DFT results

When Ge replacing Si paired with Na at an interstitial site (Ge_Si–Na_i) in quartz (silica) (P3221) (net spin 1 μB at charge 0 and 0 μB at charge -1, in a metastable form at charge 0) is calculated with HSE06 hybrid DFT (remark: it has rearranged away from the named sites; one charge is never the lowest (negative U); such energies were too low in their lab check), the E_em^vert (e⁻ capture, initial q = 0) is 2.40 eV, the vertical absorption energy for exciting an electron from the defect at charge -1 to the conduction band is 5.14 eV, the vertical emission energy for radiative capture of a hole by the defect in charge state -1 is 2.68 eV and the vertical absorption energy for exciting a valence band electron to the defect at charge 0 is 5.42 eV. When an In atom (with a share of the trapped electrons; neighbours O at 2.08, 2.13, 2.13 and 2.32 Å; H at 2.36 Å; nearest metal Ga at 2.78 Å; 2.23 Å from the defect) at an O vacancy with one H 2.2 Å away (charge -1; as H on metal; the missing O was bonded to 3 In and 1 Ga; the metals nearest to the vacant site are Ga at 1.6 Å, In at 2.2 Å, In at 2.5 Å, In at 2.5 Å and Ga at 3.4 Å) in amorphous phase of In-Ga-Zn-O with 2:1:2 cation stoichiometry is calculated with HSE06 on r²SCAN geometries (remark: such values missed their lab check, which had only other elements; a learned potential made the glass; it may ionize in a larger cell; metals trap two of the electrons, and in HSE06 such forms are almost never as stable as charge +1), the C_Q (e²qQ/h) of ¹¹⁵In is 207 MHz and the η_Q is 0.64. When Fe replacing Ga paired with Ge replacing Ga (Fe_Ga–Ge_Ga) in wurtzite gallium nitride (P63mc) (charge +1, spin 5/2, about Cs symmetry, nucleus: Ga with 4 N at 1.95 Å, 3.19 Å from the atom with the most spin) is calculated with HSE06 hybrid DFT (remark: the isotropic part lacks core polarization), the Fermi contact term for ⁶⁹Ga is 5.27 MHz and the axial hyperfine coupling constant b of ⁶⁹Ga (with A∥ = a + 2b) is 1.14 MHz. We ran PBEsol on HSE06 geometries on W replacing Ga (W_Ga) in β-gallium(III) oxide (charge +1, spin 1, on the Ga site with 6 O at a mean 2.00 Å, about C1 symmetry, nucleus: Ga with 6 O at 1.91 to 2.13 Å, 3.13 Å from the atom with the most spin) (remark: the isotropic part lacks core polarization) and found that its Fermi contact term for ⁶⁹Ga is 162 MHz and its axial hyperfine coupling constant b of ⁶⁹Ga (with A∥ = a + 2b) is 1.60 MHz. When K replacing Mo (K_Mo) in molybdenum phosphide (P-6m2) (rich limits set by the pure elements or spontaneous vacancies, ignoring other compounds) is calculated with RPBE on r²SCAN geometries (remark: not checked against measurements), the solution energy of K under Mo-rich conditions, relative to bulk K is 5.46 eV and the solution energy of K under P-rich conditions, relative to bulk K is 4.21 eV. When an O atom (bonded to 4 Zn at 1.95 to 1.97 Å) in non-crystalline Ga-Zn oxide of metal composition Ga:Zn = 1:5 (defect-free, quenched sample 7) is calculated with r2SCAN meta-GGA (remark: such values missed their lab check; a learned potential made the glass), the nuclear quadrupole coupling constant C_Q of ¹⁷O is 1.14 MHz and the η_Q is 0.46. When chlorine trapped by the nitrogen vacancy in tungsten mononitride (Pm-3m) is calculated with r2SCAN meta-GGA (remark: not checked against measurements; the lowest interstitial has a host atom off its site, which may take a high barrier to reach; in the undisturbed crystal it would dissolve less, bind to vacancies much more strongly and perhaps move faster), the log₁₀ c_v for 50% Cl trapping at 100 °C (c_v in vacancies per host atom) is -41.3, the log₁₀ c_v for 50% Cl trapping at 400 °C (c_v in vacancies per host atom) is -22.6 and the log₁₀ c_v for 50% Cl trapping at 800 °C (c_v in vacancies per host atom) is -14.0. We ran TASK on interstitial H near the interface of pseudomorphic Al0.5Ga0.5N on GaN(0001) (5.3 Å into the GaN from interface 1, the Ga face, (0001), of GaN against Al0.5Ga0.5N, bonded to 1 N at charge +1, bonded to 3 Ga at charge -1) (remark: one site in one model; its depth differs with its charge; the same calculation in HSE06 missed its lab check) and found that its effective U for charge state 0 is -1.99 eV. When Si,Sn-codoped polar orthorhombic HfO2 (Pca2₁) with 6.25% Si and 6.25% Sn on the cation sites (stress-free, one quasi-random Hf28Si2Sn2O64 cell, uniform polarization reversal with the polar and spacer layers swapping roles) is calculated with DFT-LDA (remark: not checked against measurements; the polar phase is strongly distorted), the energy of the polarization-reversed state with respect to the starting state, for a fixed dopant arrangement is -7.8 meV per formula unit and the ferroelectric polarization P_s along c, half of the total reversal 2P_s is 38.1 μC cm⁻². We ran r²SCAN+rVV10 on the band of the Al-O stretch of OH bonded to two Al (one mode per cell) at the reacting site after the step O-H* + SiMe3Cl → O-SiMe3* + HCl on hydroxyl-covered (0001) face of alpha-Al2O3 with 15.3 bridged OH groups/nm² (1.4 nm² cell) (remark: the product may have lower forms; less sure, as it couples to atoms that were held) and found that its relative weight of the specified vibration in the band is 72 %. We ran r²SCAN ΔSCF on r²SCAN+rVV10 geometries on a C atom (in C3H9OSi; bonded to 3 H and Si; one of 3 alike) of reacted SiMe3(OH) (split into C3H9OSi (on Zr) and H (on O)) on ZrO2(-111) (monoclinic, clean surface) (coverage 0.75 per nm²) (remark: its lab check passed, but had no case like this; other products may be lower) and found that its C 1s binding energy (referenced to the vacuum level of the adsorbate-free surface, calibrated to one measured line) is 289.17 eV. We ran LAK on r²SCAN geometries on an O atom (bonded to 2 In and 2 Zn; 3.14 Å from the defect) at an O vacancy (charge 0; the missing O was bonded to 2 In and 2 Zn; nearest metals Zn at 1.6 Å, Zn at 1.7 Å, In at 2.0 Å, In at 2.3 Å and Ga at 3.3 Å) in amorphous phase of In-Ga-Zn-O with 5:1:3 cation stoichiometry (remark: such values missed their lab check; a learned potential made the glass; the structure isn't a minimum in HSE06) and found that its nuclear quadrupole coupling constant C_Q of ¹⁷O is 2.11 MHz. We ran RPBE//r²SCAN+rVV10 on the removal of one surface atom as SiO(g) on 12.8 O atoms nm⁻² on initially bare CoSi2(111) ending in a Si-Co-Si trilayer (1.10 nm² cell) (remark: not checked against measurements; a rebuilt layer, which a real surface needn't reach; an upper bound) and found that its E_removal (easiest site found, any ligands from the surface) is 4.25 eV. When a C atom (bonded to N and 3 C) of intact adsorbed Ta(NtBu)(NEt2)3 on bare (010) surface of NiSi (space group Pnma, b < a and b < c) (coverage 0.44 per nm²) is calculated with r²SCAN ΔSCF on r²SCAN+rVV10 geometries (remark: not checked against measurements; the thin slab distorts; the surface is metastable, as it has a lower form; the hole is probably overscreened in this small cell; a charge-transfer final state, so the main line may lie higher), the core-level C 1s binding-energy shift (relative to C bonded to N and 3 C in gaseous Ta(NtBu)(NEt2)3, after adding the adsorbate-free surface's work function) is 0.51 eV and the final-state (screening) part of the C 1s shift (relative to C bonded to N and 3 C in gaseous Ta(NtBu)(NEt2)3, after adding the adsorbate-free surface's work function) is -1.13 eV. When the gas-phase dissociative electron attachment e⁻ + SbMe2(NEtMe) → SbMe(NEtMe)⁻ + CH3 is calculated with ωB97M-V//ωB97X-D3(BJ) (remark: not checked against measurements), the 0 K thermochemical threshold energy is 1.52 eV. When TiO2 in the anatase structure with 1 interstitial Zn accompanying 1 Zn-for-Ti substitution per 16 formula units (lowest arrangement found, stress-free, space group Pmm2, the ideal anatase cell's axes a ≤ b) is calculated with PBEsol on r²SCAN+rVV10 geometries (remark: this method missed its lab check; functionals give different space groups), the optical dielectric constant along the a axis is 6.73, the ε_∞ (E ∥ b) is 6.53 and the c-axis electronic dielectric constant is 6.07. When Ti–N bond cleavage in TiF3-NH2 (a cluster model of an oxidized titanium nitride surface) by HCl in aqueous solution (3 further explicit waters, etchant at 1 mol/L, its parts already together, a path on which the metal first binds the new group) is calculated with ωB97M-V/SMD//B3LYP-D4 (remark: this method missed its lab check; the metal has fewer neighbors than in many solids, so may react far more easily than its film; the metal may hold too few waters; ωB97M-V's barriers on metals are below measured ones), the ΔG‡ component at 25 °C from the electronic energy in vacuum is 39.2 kJ mol⁻¹, the continuum solvation contribution to the Gibbs energy of activation at 25 °C is 32.3 kJ mol⁻¹, the zero-point energy contribution to the Gibbs free energy of activation at 25 °C is -5.0 kJ mol⁻¹, the thermal enthalpy correction to ΔG‡ (excluding ZPE) at 25 °C is 0.7 kJ mol⁻¹ and the entropy term (-TΔS) of the free energy barrier at 25 °C is -2.7 kJ mol⁻¹. When the elementary step Si2H6* → SiH3SiH2* + H* on CoSi(100) (Co/Si termination) precovered with 1.9 ethylcyclopentadienyl (EtCp) per nm² (1.56 nm² cell) is calculated with RPBE//rev-vdW-DF2, the activation barrier for the back reaction starting from separately adsorbed products is 0.67 eV and the transition-state level on the energy profile, with the gas-phase reactant as zero is -0.77 eV. When vacancy-assisted Os migration in ruthenium monosilicide (Pm-3m) (on Ru's site, paired with a vacancy of Ru) is calculated with r2SCAN meta-GGA, the Bader charge on Os in the most stable configuration is -1.48 e, the magnetic moment of the osmium atom in the minimum-energy configuration is 0 μ_B, the ground-state relaxation volume is -5.2 Å³, the shortest Os-Si distance in the lowest-energy state is 2.48 Å and the shortest Os-Ru distance in the lowest-energy state is 2.92 Å. We ran PBEsol ΔSCF on r²SCAN+rVV10 geometries on a C atom (bonded to 3 H and C; 2.6 Å above the adsorbate-free surface's top heavy atom; one of 2 alike) of intact adsorbed AlEt3 on β-Si3N4(0001) carrying 6.0 F nm⁻² and 6.0 NH nm⁻² (coverage 0.67 per nm²) (remark: not checked against measurements; at best metastable, as a reacted form is lower) and found that its C 1s chemical shift ΔE_b against C with 3 H and one C as neighbours in a free triethylaluminium (TEAl) molecule is -1.19 eV. We ran HSE06 on r²SCAN geometries on a Ga atom (bonded to 5 O; 2.80 Å from the defect) at interstitial H (charge -1; as a hydroxyl; nearest metals Ga at 2.4 Å, Ga at 2.5 Å, Ga at 2.7 Å, Ga at 2.8 Å and In at 3.2 Å) in non-crystalline In-Ga oxide of metal composition In:Ga = 1:2 (remark: such values missed their lab check; a learned potential made the glass; it may ionize in a larger cell; metals trap two of the electrons, and in HSE06 such forms are almost never as stable as charge +1) and found that its ⁷¹Ga C_Q is -23.7 MHz. We ran TASK on a Ga vacancy with added H near the interface of Al2SiO5 on GaN(0001) (3.5 Å into the GaN from interface 1, the Ga face, (0001), of GaN against Al2SiO5) (remark: one site in one model; the defect moves or rebonds away from this site; includes a wider rearrangement of the stack; the same calculation in HSE06 missed its lab check) and found that its ε(+2/-1) − E_VBM, GaN is 0.92 eV. When the band of the bend of OH bonded to three La (mixed with the antisymmetric La-O stretch of OH bonded to three La; the 5th highest in wavenumber of 6 such; 6 modes per cell) on hydroxylated (0001) face of La2O3 in the hexagonal phase with an areal density of 10.0 OH per nm² (1.2 nm² cell) is calculated with GGA-PBEsol (remark: such values missed their lab check in r2SCAN+rVV10; one of several forms of this termination), the intensity-weighted average harmonic wavenumber is 535 cm^-1. We ran HSE06 ΔSCF on r²SCAN+rVV10 geometries on a Hf atom (in C4H13HfN2O; bonded to O and 2 N, and to 2 O of the surface) of the adsorbed product of the step O-Hf(NMe2)3* + H2O → O-Hf(NMe2)2(OH)* + HNMe2 (earlier: Hf(NMe2)4 binds at O-H and loses NMe2 as HNMe2) on amorphous InGaZnO4 with 6.9 OH per nm² (coverage 0.86 per nm²) (remark: its lab check passed, but had no case like this; one small patch, and a learned potential made the glass; the surface is metastable, as it has a lower form; its calibration, in a metal, may not carry over; the product may have lower forms; less sure for a transition metal in a compound) and found that its Hf 4f7/2 binding energy (referenced to the vacuum level of the adsorbate-free surface, calibrated to one measured line) is 20.72 eV.